hafnium monocarbide (Fm-3m), gallium impurity atoms dissolved, rich limits from the elemental reference phases or the onset of spontaneous vacancy formation, neglecting secondary compound phases; PBEsol on r2SCAN geometries (remark: not checked against measurements); activation energy for interstitial diffusion at equilibrium under Hf-rich conditions, referenced to the most stable site 6.43 eV; activation energy for interstitial diffusion at equilibrium under C-rich conditions, referenced to the most stable site 5.22 eV